Computed values

Calculations on an O atom (of a hydroxyl; neighbours Zn at 1.96 Å (which has 4 O), In at 2.21 Å (6 O), In at 2.39 Å (6 O); H at 1.009 Å; 1.01 Å from the defect) at interstitial H (charge +1; as a hydroxyl; nearest metals Zn at 2.4 Å, In at 2.6 Å, In at 2.7 Å, In at 2.8 Å and Zn at 2.8 Å) in amorphous In-Zn mixed oxide with a molar In-to-Zn ratio of 5:1 with r2SCAN with half a core hole (remark: such values missed their lab check; a learned potential made the glass) yield an O K-edge absorption onset shift relative to the same atom without the defect of 2.27 eV and a ΔE_centroid (O K-edge XAS, relative to the same atom without the defect) of 1.73 eV. With r2SCAN + transition-state theory with a kT/h prefactor, we obtain for a normal Si–O bond near the interface of SiO2 on Si0.75Ge0.25(001) with its lattice strained to that of Si (0.6 Å into the Si0.75Ge0.25 from interface 1, total charge 0, reaction: Si-O + HF → Si-F + H-O) (remark: one path at one site in one model; not checked against measurements) a base-10 logarithm of the zero-point-corrected forward rate in s⁻¹ at 125 °C of 0.3, a base-10 logarithm of the zero-point-corrected forward rate in s⁻¹ at 400 °C of 5.7, a log10 k_−1 (k_−1 in s⁻¹, reverse step, ZPE-corrected) at 125 °C of 9.0 and a log10 k_−1 (k_−1 in s⁻¹, reverse step, ZPE-corrected) at 400 °C of 10.8. Calculations on the band of the Sn-O stretch of O bonded to Hf and two Sn (mixed with the skeletal bend at Hf bonded to three Cl and three O; skeletal bend at Sn bonded to six O; one mode per cell) at the reacting site after the step HfCl4 → HfCl3* + Cl* on clean rutile SnO2(110) (cell covering 1.3 square nanometres) with r2SCAN+rVV10 (remark: not checked against measurements; the product may have lower forms; less sure, as it couples to atoms that were held) yield a per-cell infrared absorption intensity for light polarized normal to the surface of 34 km/mol. With r2SCAN ΔSCF, we obtain for a Ta atom (bonded to 6 N at 1.85 to 2.66 Å; bonded to the added N; 0.3 Å outside the electrode's outer plane) at N on O's site (2.1 Å into the amorphous HfO2 from the electrode's outer plane) in a stack of metal-insulator-metal stack (amorphous HfO2, TaN(001) electrodes, O excess of 4.8 atoms/nm²) (remark: atoms' shifts narrowly missed their lab check; one small model of the interface; the stack has a lower, rebuilt form; includes a wider rearrangement of the stack) a XPS binding-energy shift of Ta 4f from the same atom's defect-free value of 0.25 eV. With RPBE//rev-vdW-DF2, we obtain for the reaction Ni(dmap)2* → Ni(dmap)* + dmap* on Al/Ni-terminated NiAl(110) precovered with 12.2 Al per nm² (1.64 nm² cell, dmap: 1-dimethylamino-2-propoxide) (remark: the saddle is mainly another motion than the bond's breaking; DFT didn't follow the whole path; further bonds break past the saddle) a forward activation barrier from the adsorbed reactant of 0.06 eV and an energy of the activated complex relative to the reactant in the gas phase of -0.49 eV. With PBE0-D3(BJ) on r2SCAN+rVV10 geometries, we obtain for the reaction Si-OH + H2S → Si-SH + H2O of one molecule with one Si-OH bond in a-SiO2 (1 OH per 6 Si, Si36O75H6 supercell) (lowest among the bonds of this kind examined) (remark: the same calculation in r2SCAN+rVV10 missed its lab check on reaction energies; the glass is a bond-switching model) a reaction energy ΔE (from the isolated molecule and bare glass, byproduct released as gas, negative if favorable) of 0.40 eV. Calculations on a Cd_Ge center in diamond-cubic germanium (space group #227) (at the measured lattice, charge 0, spin 1, about C3v symmetry, nucleus: Ge with 3 Ge at 2.43 Å and 1 Cd at 2.51 Å, 4.17 Å from the atom with the most spin) with r2SCAN on HSE06 geometries (remark: probably depends on the cell's size; sensitive to the k-mesh) yield a local spin population from Voronoi analysis of 0.007 electrons. With r2SCAN+rVV10, we obtain for the reaction Sn-O + H2 → Sn-H + H-O of one molecule with one Sn-O bond in ZnSnO3 (amorphous) (single 2.11 Å bond chosen for a low TS, attacked Sn in SnO_6 coordination, leaving O in OZn_1Sn_2 coordination with angles of 116° and 133° to the bond, in the product) (remark: a learned potential made the glass; other bonds change too; reducing the cations instead may be far more favourable; the molecule falls apart with no barrier) a q_Bader(attacked Sn) of 2.40 e, a Bader charge q(O) of the leaving atom of -1.29 e, a net Bader charge on the reacting molecule's attacking H of -0.39 e and a Bader charge of the transferred hydrogen of 0.62 e. Calculations on loss of the acetylacetonate ligand from Al(acac)(CH3)2* giving Al(CH3)2* + acac* on Pt(111) (acac: acetylacetonate) with harmonic transition-state theory on optB88-vdW//rev-vdW-DF2 (remark: the same calculation in rev-vdW-DF2 missed its lab check on barriers; a reactant or product has no intact minimum; further bonds break past the saddle) yield a common logarithm of the reaction probability per molecule striking the surface from the gas at 300 °C of 0.0. With rev-vdW-DF2, we obtain for F incorporated interstitially just under the mixed Si–Ti termination of TiSi(210) (axes b < c < a, the most weakly bound atom of an adsorbed layer of 10.3 F atoms/nm² (10 per cell), with the others left on the surface, most stable site 2.15 to 4.3 Å deep) (remark: this method missed its lab check on pure metals; reference state: metastable, as a structure with a displaced host atom lies lower) an energy relative to the F adatom of 2.44 eV. Calculations on a Ta_Al center in cubic rhodium aluminide (space group #221) with RPBE on r2SCAN geometries (remark: not checked against measurements; may not be converged with the cell's size) yield a solution energy of Ta relative to bulk Ta and bulk Al of 1.76 eV. With B3LYP-D4/C-PCM, we obtain for the second intermediate in the aqueous cleavage of the Si-N bond of Si(NH2)F2-N(SiH3)2 (a cluster model of silicon nitride) by HF2⁻ with NH4⁺ (3 further explicit waters, etchant at 1 mol/L, its parts already together, associative path; at this point: adduct) a Si–N distance to the leaving group of 1.722 Å. Calculations on a Zn atom (bonded to 4 O; 2.45 Å from the defect) at interstitial H (charge -1; as a hydroxyl; nearest metals Zn at 2.4 Å, Zn at 2.4 Å, Zn at 2.4 Å, Zn at 2.7 Å and Ga at 2.9 Å) in amorphous Ga-Zn oxide (Ga:Zn = 1:2) with LAK on r2SCAN geometries (remark: such values missed their lab check; a learned potential made the glass; it may ionize in a larger cell; metals trap two of the electrons, and in HSE06 such forms are almost never as stable as charge +1; includes a lasting rearrangement of the glass) yield a ⁶⁷Zn quadrupole coupling C_Q (eQV_zz/h) of -26.2 MHz. Calculations on the splitting of H2* into 2 H* on Si-terminated TaSi2(10-12) with Cl precoverage of 5.2 per nm² (1.53 nm² of surface per periodic cell) with optB88-vdW//rev-vdW-DF2 (remark: not checked against measurements) yield a reaction energy E_rxn, non-interacting separate adsorbates of -0.46 eV. Calculations on the Cl_O-Y_Zr complex in monoclinic zirconium dioxide (charge +1, spin 1/2, on the O site with 3 Zr at a mean 2.09 Å, about C1 symmetry, nucleus: Zr with 6 O at 2.04 to 2.23 Å and 1 Cl at 2.57 Å, 4.92 Å from the atom with the most spin) with r2SCAN on HSE06 geometries (remark: this charge is never the stable one) yield a CQ(⁹¹Zr) of -41.3 MHz and a local spin population from Voronoi analysis of 0.015 electrons. Calculations on a bilayer of α-In2Se3-type Al2Se3 (fourfold side down) in AbBcA CbBaC stacking (stacking notation starts at the bottom, capitals mark anions) with optB86b-vdW (remark: not checked against measurements; rough, as the gap is nearly or fully closed; sensitive to the choice of valence shells) yield a relative energy with respect to AbBcA BaAcB stacking of 1.91 meV per unit cell and an interlayer spacing d (between the facing atomic planes) of 3.266 Å. With GGA-PBEsol, we obtain for a single Ag adatom at an A step (with a square microfacet) of Pd(111) (remark: the same calculation in r2SCAN+rVV10 missed its lab check on barriers) an energy barrier for adatom hops across the upper terrace of 0.090 eV, a diffusion barrier for hopping along the lower step edge of 0.331 eV, a hopping barrier for interlayer transport down the step, measured from the upper-edge site of 0.445 eV, a Schwoebel barrier for hopping over the step edge (descent saddle less terrace saddle) of 0.362 eV, an activation energy for step descent via the exchange mechanism, starting at the upper edge of 0.686 eV and an EES (exchange), descent saddle relative to terrace saddle of 0.603 eV. Calculations on N-decorated O vacancy near the interface of amorphous SiO2 on amorphous InGaZnO4 (3.1 Å into the a-InGaZnO4 from interface 2) with r2SCAN meta-GGA (remark: one site in one model; a metastable level in HSE06; the glass itself may hold the carrier; the defect moves or rebonds away from this site; includes a wider rearrangement of the stack; an unsure charge correction; its depth differs with its charge; the same calculation in HSE06 missed its lab check) yield a trap energy ET − EV for the +4/+3 transition, with respect to the a-InGaZnO4 valence band of 1.49 eV. With r2SCAN meta-GGA, we obtain for Na on C's site in C (space group Fd-3m) (net spin 2 μB at charge -1 and 1 μB at charge -2) (remark: the spin is unsure) a mass-weighted atomic displacement between the relaxed -1 and -2 charge states of 0.70 amu^½ Å and a maximum ionic displacement between the -1 and -2 charge states of 0.12 Å. With r2SCAN+rVV10, we obtain for a single Sb adatom at an A step (with a square microfacet) of Ir(111) an adsorption energy difference between the foot of the step and the terrace (step minus terrace, negative if the step is favored) of -1.064 eV. With r2SCAN meta-GGA, we obtain for a Ga atom (bonded to 4 O; 2.49 Å from the defect) at an O vacancy holding one H (charge -1; as H on metal; the missing O was bonded to 2 In and 2 Zn; nearest metals Zn at 1.7 Å, In at 1.8 Å, Zn at 2.0 Å, In at 2.4 Å and In at 3.5 Å) in amorphous multicomponent oxide with In, Ga and Zn cations in a mole ratio of 2:1:3 (remark: such values missed their lab check; a learned potential made the glass; it may ionize in a larger cell; metals trap two of the electrons, and in HSE06 such forms are almost never as stable as charge +1) a ⁷¹Ga C_Q of 20.0 MHz and an EFG asymmetry parameter η of 0.77. Calculations on the Co adatom on pseudomorphic 2 ML Zn/Cu(111) with r2SCAN+rVV10 (remark: this method missed its lab check on metal adatoms; the added element's arrangement is assumed) yield an adsorption energy relative to the free atom (negative = bound) of -2.474 eV. Calculations on the aqueous conversion of [ZnI2(H2O)2] (tetrahedral, singlet) to [ZnI2(H2O)3] (trigonal bipyramidal, singlet) (mass-balanced with liquid-phase water) with r2SCAN-D4/SMD//B3LYP-D4 with no outer waters (remark: not checked against measurements) yield a standard Gibbs free energy change at 25 °C of 6.6 kJ mol⁻¹. Calculations on the band of the Si-O stretch of OH bonded to Mo and Si (mixed with the Si-O stretch of OH bonded to Si; one mode per cell) at the reacting site before the step O-H* + O-MoOCl3* → (O)2MoOCl2* + HCl (earlier: MoOCl4 binds at O-H and loses Cl as HCl) on amorphous SiO2 with 4.1 OH per nm² (1.5 nm² cell) with rev-vdW-DF2 (remark: not checked against measurements; one small patch, and a learned potential made the glass) yield a per-cell infrared absorption intensity for light polarized normal to the surface of 28 km/mol.